Simulation summary

We ran transition-state theory with Eckart tunneling on PW6B95-D3(BJ)//ωB97X-D3(BJ) on the exchange reaction GeH4(g) + AlI3(g) → GeH3I(g) + AlHI2(g) (remark: not checked against measurements) and found that its log10 of the rate constant in cm³ molecule⁻¹ s⁻¹ (100 °C, high-pressure limit) is -24.0, its log10 of the rate constant in cm³ molecule⁻¹ s⁻¹ (200 °C, high-pressure limit) is -21.7, its log10 of the rate constant in cm³ molecule⁻¹ s⁻¹ (300 °C, high-pressure limit) is -20.2 and its log10 of the rate constant in cm³ molecule⁻¹ s⁻¹ (400 °C, high-pressure limit) is -19.1.
We ran CCSD(T)-corrected RPA+rSE//r²SCAN+rVV10 on Mo(CO)6 on bare low-quartz SiO2(0001) with siloxane bridges (not dissociated, surface concentration 0.70E14 cm-2) (remark: not checked against measurements) and found that its adsorption energy (negative if bound) is -0.33 eV.
When interstitial O near the interface of amorphous HfO2 on amorphous In2O3 (1.4 Å into the amorphous In2O3 from interface 1, bonded to 2 In + 1 O at charge +2, bonded to 4 In at charge -2) is calculated with HSE06 hybrid DFT (remark: one site in one model; not converged with the cell's size; its depth differs with its charge; this method missed its lab check), the effective correlation energy U (charge 0) is 1.42 eV.
We ran LAK on r²SCAN geometries on a Zn atom (bonded to 4 O; 2.81 Å from the defect) at an O vacancy holding one H (charge +1; as H on metal; the missing O was bonded to 1 In and 2 Zn; nearest metals Zn at 1.7 Å, Zn at 1.7 Å, Zn at 2.8 Å, In at 3.0 Å and In at 3.3 Å) in non-crystalline In–Ga–Zn oxide with [In]:[Ga]:[Zn] = 1:1:4 (remark: such values missed their lab check; a learned potential made the glass; includes a lasting rearrangement of the glass) and found that its quadrupole coupling C_Q of ⁶⁷Zn is -17.6 MHz.
When Ir_In in bixbyite indium oxide (No. 206) (charge +2, spin 1, on the In site with 6 O at a mean 2.18 Å, about Ci symmetry, nucleus: O with 1 Ir at 2.02 Å and 3 In at 2.22 to 2.28 Å, 2.02 Å from the atom with the most spin, mean of 2 alike) is calculated with r²SCAN on HSE06 geometries, the quadrupole coupling eQVzz/h of ¹⁷O is -5.06 MHz and the net spin on the atom (in its Voronoi cell) is 0.024 electrons.
We ran PBE0-D3(BJ)//ωB97X-D3(BJ) on gaseous Rh(NH2)Cl2 and found that its energy of the singlet relative to the triplet is 11.8 kJ/mol.
When Si grain boundary diffusion along the Σ9 (114)[1-10] symmetric tilt boundary in fcc Rh is calculated with RPBE (remark: the same calculation in r2SCAN missed its lab check), the energy of the substitutional Si above the most stable state of Si there is 0.00 eV, the energy of the pair of substitutional Si and a vacancy on Rh sites above the most stable state of Si there is 0.88 eV and the energy of the Si interstitial or interstitialcy above the most stable state of Si there is 1.38 eV.
When the (F_O–Ca_Al) defect complex in alpha-alumina (charge +1, spin 1/2, about C1 symmetry, nucleus: Al with 6 O at 1.80 to 2.03 Å, 2.0 Å from the atom with the most spin) is calculated with DD-PBE0 on HSE06 geometries, the quadrupole coupling eQVzz/h of ²⁷Al is 5.10 MHz and the net spin on the atom (in its Voronoi cell) is -0.008 electrons.
We ran r²SCAN+rVV10 on the band of the bend of CH bonded to two C and Mo (the 3rd highest in wavenumber of 3 such; 2 modes per cell) at the reacting site after the step C5H5* → C5H4* + H* (earlier: Cp is adsorbed alone) on clean Mo(110) surface (1.1 nm² per periodic cell) (remark: the product may have lower forms) and found that its share of the named motion in the band is 66 %.
When Co_i in zinc blende gallium arsenide (charge +1, spin 1, about Td symmetry, nucleus: As with 4 Ga at 2.45 to 2.46 Å, 6.34 Å from the atom with the most spin, mean of 24 alike) is calculated with PBEsol on HSE06 geometries (remark: the isotropic part lacks core polarization; in a test radical the isotropic part was over 25% off the all-electron value), the isotropic ⁷⁵As hyperfine coupling a is 1.96 MHz and the axial ⁷⁵As hyperfine coupling b (A∥ = a + 2b) is 0.64 MHz.
We ran TASK on N on Si's site near the interface of SiO2 on Si0.75Ge0.25(001) strained to Si (located in Si0.75Ge0.25, interface 1 at a distance of 2.4 Å) (remark: one site in one model; one charge is only metastable; includes a wider rearrangement of the stack; the same calculation in HSE06 missed its lab check) and found that its transition level above valence band of Si0.75Ge0.25 (+1/0) is -0.27 eV.
We ran BEEF-vdW on rev-vdW-DF2 geometries on an ordered monolayer of the thiol C18H38S (R-SH → RS* + ½ H2, R = octadecyl) on bare Ti(0001) surface (3.85 molecules/nm², 2 per cell) (remark: not checked against measurements; r2SCAN+rVV10's magnetism here may be an artefact; without spin, though the layer may be magnetic) and found that its reaction energy per molecule (from the uncoated surface and the gas, negative if favourable) is -3.51 eV.
We ran HISS on O_i at the SiO2/GaN interface for both polarities of GaN (5.1 Å into the GaN from interface 2, the N face, (000-1), of GaN against SiO2, bonded to 4 Ga at charge +2, bonded to 3 Ga at charge -2, Fermi level at the VBM of GaN, against O2 molecules) (remark: one site in one model; includes a wider rearrangement of the stack; the defect moves or rebonds away from this site; not checked against measurements) and found that its formation energy (charge +2) is -2.31 eV and its formation energy (charge +1) is -0.38 eV.
When the ligand transfer F* + Si(CH3)4 → CH3* + SiF(CH3)3, which hands CH3 to a top Li atom (originally bonded to 5 F) on LiF(100) (1.18 nm² cell) is calculated with RPBE//r²SCAN+rVV10 (remark: r2SCAN+rVV10 missed its lab check on barriers; a lower path may exist), the activation barrier (from the adsorbed state) is 3.22 eV, the transition-state energy (relative to the separated reactants) is 3.42 eV and the reverse barrier (from the adsorbed products) is 0.11 eV.
We ran PBEsol on HSE06 geometries on the (V_C–Al_Si) defect complex in 3C-silicon carbide (No. 216) (3C polytype, charge 0, spin 1/2, about Cs symmetry, nucleus: Si with 4 C at 1.87 to 1.89 Å, 3.02 Å from the atom with the most spin, mean of 2 alike) (remark: another electronic state than HSE06's; the isotropic part lacks core polarization) and found that its isotropic ²⁹Si hyperfine coupling a is -1.86 MHz and its axial ²⁹Si hyperfine coupling b (A∥ = a + 2b) is 0.10 MHz.
We ran rev-vdW-DF2//r²SCAN+rVV10 on the etch step (*N)2(*NH)Si(OH) + H2O(g) + H2O(g) → (*N)2Si(OH)2···*NH2 + H2O(g) (H2O adding across the Si-N back bond (to *NH), with a second H2O as the proton's relay) on a-Si3N4 (NH2 areal density = 4.3 nm⁻², NH areal density = 4.3 nm⁻²) (Si site, starting neighbours O 1.64 Å, N 1.71 Å, N 1.79 Å, N 1.86 Å, 1.16 nm² surface cell) (remark: r2SCAN+rVV10 missed its lab check on barriers; a lower path may exist; its edge-sharing tetrahedra may be unusually reactive; one patch of a glass that a learned potential made; one site of one small amorphous model; other bonds change too; the surface is metastable, as it has a lower form) and found that its activation barrier (from the adsorbed state) is 1.68 eV, its transition-state energy (relative to the separated reactants) is 0.35 eV and its reverse barrier (from the adsorbed products) is 3.35 eV.
When Cr_La in A-type lanthanum oxide (net magnetization 1 μB (q = +4), 0 μB (q = +3)) is calculated with HSE06 hybrid DFT (remark: an unsure charge correction; the host also self-traps holes; such energies were too low in their lab check), the vertical photoionization energy (hole release from charge +4) is 1.43 eV.
We ran HISS on oxygen vacancy with incorporated fluorine near the interface between amorphous HfO2 and the amorphous SiO2 beneath it (distance from interface 1 into the amorphous SiO2: 5.5 Å) (remark: one site in one model; the same calculation in HSE06 missed its lab check) and found that its transition level above valence band of amorphous HfO2 (+1/-1) is 4.78 eV.
When a surface Ta atom (bonded to 5 N and H; 0.7 Å below the adsorbate-free surface's top heavy atom) beside intact adsorbed Ta(NMe2)5 on distorted form of the adsorbate-free c-TaN(100) surface (adsorbed at an areal density of 0.65/nm²) is calculated with r²SCAN ΔSCF on r²SCAN+rVV10 geometries (remark: its lab check passed, but had no case like this; the thin slab distorts; the surface is metastable, as it has a lower form; partly dissociated, with a bond stretched by over 18%; the slab is probably too thin, so it may be 0.4 eV off), the core-level Ta 4f7/2 binding-energy shift (relative to the substrate's own line) is -0.06 eV, the initial-state part of the Ta 4f7/2 shift (relative to the substrate's own line) is -0.23 eV and the final-state (screening) part of the Ta 4f7/2 shift (relative to the substrate's own line) is 0.17 eV.
We ran r²SCAN ΔSCF on r²SCAN+rVV10 geometries on an O atom (in C5O5W; bonded to C; 5.1 Å above the adsorbate-free surface's top heavy atom) of reacted W(CO)6 (split into C5O5W (on Ge) and CO (on Ge)) on p(2×2) asymmetric-dimer reconstruction of clean Ge(100) (adsorbed at an areal density of 0.78/nm²) (remark: its lab check passed, but had no case like this; other products may be lower; less sure, as electrons probably drifted into a level that the hole pulls down) and found that its core-level O 1s binding energy (from the vacuum level of the adsorbate-free surface, calibrated to one measured line) is 537.19 eV.
When a surface Cu atom (bonded to 8 Cu, and to 2 O of the adsorbate; level with the adsorbate-free surface's top heavy atom) beside reacted H2O2 (split into 2 × OH (on Cu)) on clean Cu(100) surface (adsorbed at an areal density of 0.99/nm²) is calculated with PBEsol ΔSCF on r²SCAN+rVV10 geometries (remark: other products may be lower), the core-level Cu 2p3/2 binding energy (from the Fermi level, calibrated to one measured line) is 932.31 eV and the core-level Cu 2p3/2 binding-energy shift (relative to the substrate's own line) is -0.50 eV.
We ran LAK on r²SCAN geometries on an O atom (bonded to 2 Ga and 2 Zn; 2.94 Å from the defect) at interstitial H (charge +1; as a hydroxyl; nearest metals Zn at 2.5 Å, Zn at 2.5 Å, Ga at 2.7 Å, Zn at 2.9 Å and Zn at 3.3 Å) in amorphous Ga-Zn-O with Ga:Zn = 1:5 (remark: such values missed their lab check; a learned potential made the glass; the sign means little, as η is near 1) and found that its quadrupole coupling C_Q of ¹⁷O is 2.61 MHz.
When O bound to the B vacancy in niobium diboride (No. 191) (O coordination: 1 B, vacancy E_f included, O ref.: H2O with H2 evolved, B ref.: pure element) is calculated with r2SCAN meta-GGA (remark: not checked against measurements; the real crystal is probably full of vacancies, unlike this ideal one), the solution energy (without zero-point energy) is 3.33 eV and the solution energy (with zero-point energy) is 3.11 eV.
When Nd-doped antipolar orthorhombic Pbca HfO2 with 6.25% Nd on the cation sites and 1.56% charge-compensating O vacancies on the O sites (in-plane cell vectors of the polar phase's (111) plane scaled by 0% biaxial strain, own orientation of lowest energy, one special quasi-random Hf30Nd2O63 cell) is calculated with r²SCAN+rVV10, the effective coordination number of Nd is 6.5, the mean bond length of Nd is 2.342 Å, the effective coordination number of Hf is 6.7, the mean bond length of Hf is 2.132 Å, the effective coordination number of O is 3.4 and the mean bond length of O is 2.137 Å.